Simulation summary

compound & space group & system & functional & result \\
\hline
Li5NCl2 & Immm & - & HSE & calculated smallest valence-to-conduction band gap at the same k-point 3.753 eV \\
trigonal SnSi$_{3}$ & P3m1 & at 4 GPa & TASK & calculated smallest valence-to-conduction band gap at the same k-point 0.889 eV \\
monoclinic BaP$_{3}$ & C2/m & +3% biaxial strain in the (100) plane, other dimensions held & r2SCAN50 & calculated smallest valence-to-conduction band gap at the same k-point 3.458 eV \\
orthorhombic zirconium molybdate (ZrMo$_{2}$O$_{8}$) & Pmn2$_{1}$ & - & HSE & calculated smallest valence-to-conduction band gap at the same k-point 4.808 eV \\
orthorhombic Cs$_{2}$AgAuTiS$_{4}$ & C222 & - & MS-PBEl & calculated smallest valence-to-conduction band gap at the same k-point 2.008 eV \\
orthorhombic cyanogen (C$_{2}$N$_{2}$) & Pbca & at 2 GPa & r2SCAN+D3(BJ)-ATM & calculated smallest valence-to-conduction band gap at the same k-point 4.411 eV \\
PbGe2SSeTe & I4mm & - & r2SCANh+SOC & calculated smallest valence-to-conduction band gap at the same k-point 0.681 eV \\
HgSnCl6 & R-3 & - & HSE & calculated smallest valence-to-conduction band gap at the same k-point 2.655 eV; hole conductivity effective mass (directional harmonic mean) 1.552 mₑ \\
InGaAl2N4 & P-42m & at 2.5 GPa & HSE & calculated smallest valence-to-conduction band gap at the same k-point 3.219 eV \\
tetragonal RbLiSe & P4/nmm & - & DFT-LDA & calculated smallest valence-to-conduction band gap at the same k-point 2.507 eV \\
Au2HgSiSSe3 & Cm & - & PBEsol+D3(BJ) & calculated smallest valence-to-conduction band gap at the same k-point 0.751 eV \\
MgCdSTe & R3m & - & GW (G0W0@r2SCAN) & calculated smallest valence-to-conduction band gap at the same k-point 1.959 eV \\
monoclinic Cs$_{4}$AuHCl$_{2}$ & P2/m & +1% uniaxial strain along [010] & TASK & calculated smallest valence-to-conduction band gap at the same k-point 4.185 eV \\
monoclinic GaCl$_{2}$Br & C2/m & at 3 GPa & HSE06+D3 & calculated smallest valence-to-conduction band gap at the same k-point 5.098 eV \\
tetragonal PbMgSSe & P$\bar{4}$m2 & - & HISS+SOC & calculated smallest valence-to-conduction band gap at the same k-point 1.284 eV; hole conductivity effective mass (directional harmonic mean) 0.474 mₑ \\
tetragonal cesium tellurate (Cs$_{2}$TeO$_{4}$) & I4/mmm & - & r2SCAN0 & calculated smallest valence-to-conduction band gap at the same k-point 4.463 eV \\